DFT results

compound  symmetry  functional  remark  average ε∞  isotropically averaged refractive index n(λ → ∞)
CuScTe2  P-421m  GAM  doubtful  14.59  3.820
Br4CsLi2Rb  Amm2  DFT-PBEsol  -  2.845  1.687